## Fe$_{5}$CoGa$_{2}$ (space group Pbam)
r2SCAN meta-GGA results
power reflection coefficient at 589 nm: 65.77 %
n at 589 nm: 2.483
absorption index k at 589 nm: 4.109
n at 193 nm: 1.621
absorption index k at 193 nm: 1.875

## Sc$_{2}$RePt$_{3}$Si$_{4}$ (space group P$\bar{4}$m2)
DFT (PBEsol) results
formation energy per atom: -0.88 eV atom⁻¹

## Y2TeS (space group R3m)
HSE06 hybrid DFT results
DOS within ~0.2 eV of E$_{F}$: 0.143 states/eV per atom
Voigt–Reuss–Hill shear modulus: 50.70 GPa
VRH-averaged elastic modulus E: 125.7 GPa
ΔE (vs. P63/mmc phase): 7.59 meV/atom
Voigt-Reuss-Hill Poisson ratio ν$_{VRH}$: 0.239
longitudinal acoustic velocity (polycrystalline average): 5.104 km s⁻¹

## MnRhAsO (space group Pmmn), ↑↓↑↓ spin order
r2SCAN meta-GGA results
calculated energy gap: 0.00 eV

## AgGaSe$_{2}$O$_{8}$ (space group C2/m)
DFT (PBEsol) results
electron band mass: 0.41 m_e

## InSnCu$_{2}$ (space group P$\bar{3}$m1), P$\bar{3}$m1 site ordering, fraction of unlike pairs = 50%
DFT-LDA results
average volume per atom: 17.5 Å³/atom

## Sb$_{2}$AsS$_{2}$ (space group C2/m)
r2SCAN+D3(BJ) results
formation energy per atom: -0.26 eV atom⁻¹

## TiMoCo$_{8}$Al$_{2}$ (space group P3m1)
DFT (PBEsol) results
min. optical phonon freq. at Γ (imag. as negative): 56.63 cm^-1